Calculated properties

La9Rh2Te7 (lanthanum rhodium telluride) [Immm]; r2SCAN+rVV10; bulk modulus 55 GPa
SrMo2O4(AsO4)2 [P2_1/c]; DFT-r2SCAN; bulk modulus 60 GPa